First-principles data

Formula & Symmetry & Case & Method & Result \\
\hline
(11-20) TaWN2 surface & P3m1 & 4.5 Å thick film & GGA-PBEsol & mean nearest-neighbour distance 1.991 Å; slab thickness d between the centres of the outermost atoms 3.319 Å; minimum nearest-neighbour distance 1.931 Å \\
(100) InGa2PAs2 surface & I-4m2 & 4.0 Å thick film & GGA-PBEsol & mean nearest-neighbour distance 2.388 Å; slab thickness d between the centres of the outermost atoms 3.862 Å; minimum nearest-neighbour distance 2.278 Å \\
ZrSn2Se6 & C2/m & sheet, 2 layers & PBE+D3(BJ) & mean nearest-neighbour distance 2.704 Å; z_max − z_min of the atomic positions 9.321 Å; average interlayer spacing 6.083 Å \\
FeCoB2 & Pmn21 & (100) surface, 9.0 Å film & GGA-PBE & mean nearest-neighbour distance 1.934 Å; slab thickness d between the centres of the outermost atoms 7.409 Å; minimum nearest-neighbour distance 1.786 Å \\
thortveitite (Sc2Si2O7) & C2/m & (110) surface, 10.1 Å film & GGA-PBEsol & mean nearest-neighbour distance 1.712 Å; slab thickness d between the centres of the outermost atoms 9.259 Å; minimum nearest-neighbour distance 1.618 Å \\
(001) perovskite YTiO3 surface & Pnma & 7.8 Å thick film & LDA & mean nearest-neighbour distance 1.985 Å; slab thickness d between the centres of the outermost atoms 6.763 Å; minimum nearest-neighbour distance 1.836 Å \\
(100) Sc2InN3 surface & C2/m & 6.8 Å thick film & GGA-PBEsol & mean nearest-neighbour distance 2.226 Å; slab thickness d between the centres of the outermost atoms 4.535 Å; minimum nearest-neighbour distance 2.191 Å \\
(100) ZrGa3 surface & I4/mmm & 3.9 Å thick film & GGA-PBE & mean nearest-neighbour distance 2.671 Å; slab thickness d between the centres of the outermost atoms 2.190 Å; minimum nearest-neighbour distance 2.628 Å \\
HfZrTiN3 & Imm2 & (010) surface, 8.9 Å film & GGA-PBEsol & mean nearest-neighbour distance 2.129 Å; slab thickness d between the centres of the outermost atoms 6.776 Å; minimum nearest-neighbour distance 2.046 Å \\
Sn3S4Se2 & C2/m & 2D sheet, 1 ML & PBE+D3(BJ) & mean nearest-neighbour distance 2.607 Å; z_max − z_min of the atomic positions 3.293 Å; lattice parameter along the a axis 3.714 Å; lattice parameter b 19.26 Å \\
(11-20) BeGeAs2 surface & R3m & 7.7 Å thick film & GGA-PBE & mean nearest-neighbour distance 2.291 Å; slab thickness d between the centres of the outermost atoms 6.268 Å; minimum nearest-neighbour distance 2.191 Å \\
(100) ordered Hf0.5Ti0.5GeSi surface & C2 & 8.7 Å thick film & GGA-PBEsol & mean nearest-neighbour distance 2.567 Å; slab thickness d between the centres of the outermost atoms 6.714 Å; minimum nearest-neighbour distance 2.427 Å \\